cubic Y2O3 (Ia-3), interstitial H next to interstitial O, charge -1, C1 symmetry, local vibrational mode: the 3rd highest of 5, a bend or wag of H across its bond to O | r²SCAN | harmonic ¹⁶O → ¹⁸O isotope shift for the defect O atom -3.9 cm⁻¹ | harmonic ¹⁶O → ¹⁸O isotope shift for an O atom 2.44 Å from the defect O atom -2.3 cm⁻¹
quartz-type GeO$_{2}$, Hf–H defect pair (Hf$_\text{Ge}$–H$_\text{i}$), charge +1, C1 symmetry, local vibrational mode: the highest of 3, mainly a stretch of O-H | r²SCAN (remark: rough, as the stretch pulls hard on its neighbours) | Δω$_{harm}$ (H→D at the defect) -767.6 cm⁻¹ | H/D wavenumber ratio in the harmonic approximation on deuteration of the defect 1.368 | ¹⁶O → ¹⁸O isotope shift of the harmonic frequency for an O atom 1.01 Å from the defect H atom -10.3 cm⁻¹
HfZrO4 (Pc), N on O's site next to Ti on Hf's site, polar orthorhombic phase, Hf and Zr in alternate (001) planes, charge +3, at a 3-fold site of O, C1 symmetry, local vibrational mode: the only one | r²SCAN (remark: its lab check passed, but had no case like this) | isotopic shift in harmonic frequency on replacing the defect's ¹⁴N with ¹⁵N -18.8 cm⁻¹